Simulation summary

| Formula | Space group | Case | Functional | Smallest-magnitude principal value of the ¹³C hyperfine tensor [MHz] | Intermediate-magnitude principal value of the ¹³C hyperfine tensor [MHz] | Largest-magnitude principal value of the ¹³C hyperfine tensor [MHz] | Core-polarization contribution to the ¹³C isotropic hyperfine coupling constant [MHz] |
|---|---|---|---|---|---|---|---|
| 4H-SiC | P6₃mc | complex formed by vanadium substituting for Si and Al substituting for Si, 4H polytype, charge -1, spin 1/2, on the hexagonal site of Si and the quasi-cubic site of Si, about Cs symmetry, nucleus: C with 3 Si at 1.86 to 1.88 Å and 1 V at 1.98 Å, 1.98 Å from the atom with the most spin | HSE06 | -17.0 | -18.6 | -20.4 | 3.33 |